Computed values

Calculations on the reaction H* + H* → H2(g) (recombinative desorption) at neighbouring atoms of two dimers in one row (Si-H and Si-H) on H-covered Si(001)-2×1, strained by −1.5% in its plane (2.29 nm² cell) with transition-state theory on rev-vdW-DF2//r2SCAN+rVV10 (remark: r2SCAN+rVV10 missed its lab check on barriers) yield a decadic logarithm of the kinetic constant for passing over the barrier, k in s⁻¹, at 400 °C of -1.2, a decadic logarithm of the kinetic constant for passing over the barrier, k in s⁻¹, at 600 °C of 2.4, a decadic logarithm of the kinetic constant for passing over the barrier, k in s⁻¹, at 800 °C of 4.6 and a decadic logarithm of the kinetic constant for passing over the barrier, k in s⁻¹, at 1000 °C of 6.1. Calculations on the reaction SiH3Cl(g) → SiH2Cl* + H* (dissociative adsorption; SiH2Cl goes to the Ge atom and H to the Si atom) at the two atoms of one dimer (bare Si and bare Ge) on 2×1 reconstruction of the clean Si(001) surface (2.36 nm² cell) with transition-state theory on r2SCAN+rVV10 (remark: this method missed its lab check on barriers) yield a lg(k/s⁻¹), adsorbed state → TS, at 800 °C of 11.1 and a lg(k/s⁻¹), adsorbed state → TS, at 1000 °C of 11.3. Calculations on the reaction O-Hf(C5H5)(NMe2)2* + H2S → O-Hf(C5H5)(NMe2)(SH)* + HNMe2 (co-reactant's ligand exchange; following O-H* + HfCp(NMe2)3 → O-Hf(C5H5)(NMe2)2* + HNMe2; the grafted Hf is bonded to one O of the surface) on α-cristobalite SiO2(101) with single silanols (one OH per surface Si) at 4.9 per nm² (1.63 nm² cell) with transition-state theory on ωB97M-V//r2SCAN+rVV10 (remark: r2SCAN+rVV10 missed its lab check on barriers; a lower path may exist) yield a lg(k/s⁻¹), adsorbed state → TS, at 300 °C of 6.7 and a lg(k/s⁻¹), adsorbed state → TS, at 400 °C of 7.6.